Simulation summary

With r2SCAN, we obtain for C on the N site (site 2 of 2) in γ-Nb4N3 (1 out of 15) a lattice parameter a of 4.399 Å, a unit-cell parameter c of 8.639 Å, an average distance from the dopant site to its 6 nearest neighbors of 2.168 Å and a ΔV/V (per-atom volumes) of 0.404 %. Calculations on tetragonal Zr2IrPtCu2Al2 (P-4m2) with r2SCAN yield a lattice parameter a of 4.461 Å, a unit-cell parameter c of 6.320 Å, a ρ of 9.914 g cm⁻³, a ⟨dNN⟩ of 2.725 Å and an avg. distance from Ir to its 8 NNs of 2.722 Å. With PBEsol, we obtain for As substituting for Te (site 10 of 10) in Ge2Bi2Te5 (P1) (1 in 20) a lattice parameter a of 7.414 Å, a lattice parameter b of 7.510 Å, a unit-cell parameter c of 11.23 Å, an average distance from the dopant site to its 5 nearest neighbors of 2.877 Å and a ΔV/V (per-atom volumes) of -1.117 %. Calculations on Cd substituting for Cu in Hf3Co2Cu (P4/mmm) (1 in 4) with r2SCAN yield a lattice parameter a of 3.200 Å, a unit-cell parameter c of 9.716 Å, an average distance from the dopant site to its 8 nearest neighbors of 2.882 Å and a ΔV/V (per-atom volumes) of 5.174 %.